Simulation summary

crystal & space group & theory & principal component of the electric field gradient at the mercury site [×10²¹ V/m²] & η$_{Q}$(Hg) & absolute value of the nuclear quadrupole coupling constant of mercury [MHz] & highest NQR transition frequency for Hg [MHz] \\
\hline
HgCd5Br12 & C2/m & r²SCAN+rVV10 & 1.82 & 0.06 & 17.0 & 8.51 \\